First-principles data

Q: What does r2SCAN+rVV10 give for the clean α-Al2O3(0001) surface with an adsorbed Pt_6 cluster (lowest heaped or upright form)?
A: The min. d(Pt–Pt), intracluster is 2.46 Å, the distance to the nearest surface O atom is 2.11 Å, the cluster net charge from Bader analysis is -0.79 e, the total Hirshfeld spin moment of the cluster is 1.7 Bohr magnetons and the adhesion energy of the cluster to the support, without cluster relaxation energy (positive = attractive) is 8.28 eV.